r2SCAN+DMFT at 600 K with U = 7.9 eV and no U on the anions gives AsGe2Mg4Ni6O16 in R3m (u: 7.9, double counting: following, bands: r2scan, kelvin: 600, wavelength: 5000) a paramagnet's gap in DMFT's optics of 0.0 eV, a reflectance at 5000 nm by DMFT of 88 %, an absorption coefficient at 5000 nm by DMFT of 17.8 per μm, a weight of the conductivity under 0.5 eV by DMFT, as a share of the bands' of 54 %, a solar absorptance of a metal's flat surface by DMFT of 85 % and a daylight transmittance of a metal's 10 nm film by DMFT of 95 %.